1. interstitial O near the interface of orthorhombic Hf0.5Zr0.5O2(100) on amorphous SiO2, 1.0 Å into the amorphous SiO2 from interface 2, bonded to 1 O at charge +2, bonded to 1 Hf + 1 Si at charge -2: r2SCAN (remark: one site in one model; includes a wider rearrangement of the stack; the defect moves or rebonds away from this site; its depth differs with its charge; the same calculation in HSE06 missed its lab check) (+2/-2) charge transition level above the VBM of orthorhombic Hf0.5Zr0.5O2 1.53 eV